DFT results

An In-on-Pd substitution (InPd) in MnP-type palladium monosilicide (1-in-16 replacement) was studied in DFT-r2SCAN, where its D(E) averaged from about 0.4 eV below to about 0.4 eV above E_F equals 0.305 states/eV per atom.

Within DFT-HSE06, a neutral P vacancy (VP) in BaAuP (P-3m1) (cell size N_atoms = 54) is found to have a D(E) averaged from about 0.4 eV below to about 0.4 eV above E_F of 0.181 states/eV per atom.

Within DFT-PBEsol, a Mn-on-Ru substitution (MnRu) in Ta6CrRu (I4/mmm) (1-in-4 replacement) is found to have a D(E) averaged from about 0.4 eV below to about 0.4 eV above E_F of 0.793 states/eV per atom.

Within DFT-HSE06, an As-on-Te substitution (AsTe) (site 2 of 2) in NbWSe3Te (P3m1) (1-in-6 replacement) is found to have a D(E) averaged from about 0.4 eV below to about 0.4 eV above E_F of 0.478 states/eV per atom.

A neutral B interstitial defect (B_i) in Zr6C5 (C2/m) (cell size N_atoms = 33) was studied in mBEEF, where its D(E) averaged from about 0.4 eV below to about 0.4 eV above E_F equals 0.241 states/eV per atom.

Within rev-vdW-DF2, a neutral Rh vacancy (VRh) (site 1 of 3) in La2Rh4AlGe3 (P-4m2) (cell size N_atoms = 30) is found to have a D(E) averaged from about 0.4 eV below to about 0.4 eV above E_F of 0.633 states/eV per atom.

Within MS1, tetragonal yttrium dicarbide is found to have a D(E) averaged from about 0.4 eV below to about 0.4 eV above E_F of 0.241 states/eV per atom.

Within DFT-HSE06, Ti9VSi6 (P312) is found to have a D(E) averaged from about 0.4 eV below to about 0.4 eV above E_F of 0.400 states/eV per atom.

Within MS1, a neutral C vacancy (VC) (next to 3 Si and 1 Sn) in ordered Sn0.5Si3Ge2.5C (P1) (cell size N_atoms = 28) is found to have a D(E) averaged from about 0.4 eV below to about 0.4 eV above E_F of 0.181 states/eV per atom.

Within rVV10, a Sb-on-Te substitution (SbTe) in tin ditelluride (C2/m) (1-in-16 replacement) is found to have a D(E) averaged from about 0.4 eV below to about 0.4 eV above E_F of 0.632 states/eV per atom.

A Tl-on-Al substitution (TlAl) (next to 2 Al and 10 Pt) in Pt5Al3 (Pbam) (1-in-12 replacement) was studied in DFT-PBEsol, where its D(E) averaged from about 0.4 eV below to about 0.4 eV above E_F equals 0.290 states/eV per atom.

Within DFT (LDA), a neutral In interstitial (In_i) in Mg9In2Sn (P4/mmm) (cell size N_atoms = 24) is found to have a D(E) averaged from about 0.4 eV below to about 0.4 eV above E_F of 0.382 states/eV per atom.